First-principles data

compound  symmetry  functional  theoretical band gap Eg [eV]
Y2HfWO8  C2  HSE06  4.26
TlHg3SbTe5  R-3m, No. 166  HSE06  0.58
Li2CaI4  I-4, No. 82  HSE06  5.18
SrHgPb  P6_3mc, No. 186  HSE06  0.00
NaCdI3  Fmmm  HSE06  4.14
ThRhAl  Pnma, No. 62  r2SCAN  0.00
HgSbI  Imma, No. 74  HSE06  0.05
Sr4Fe3CrO8  I4/mmm, No. 139  r2SCAN  0.00
RbAg3Te2  C2/m, No. 12  HSE06  0.95
ordered SiSe0.5S1.5  Cm, No. 8  r2SCANh  3.73
PaF5  P4/nbm, No. 125  r2SCAN+rVV10  3.76
Ba2AcBiO6  Fm-3m, No. 225  HSE06  3.75